Calculated properties

Task: estimate the HISS result for the Ge-Ge + 2H complex at a regular bond near the nitrided GeO2/Ge(001) interface (1.1 Å from interface 2 on the Ge side) (remark: one site in one model; the passivant doesn't stay bonded at the defect; its depth differs with its charge; the same calculation in HSE06 missed its lab check).
Answer: transition level above valence band of Ge (+2/0) 0.32 eV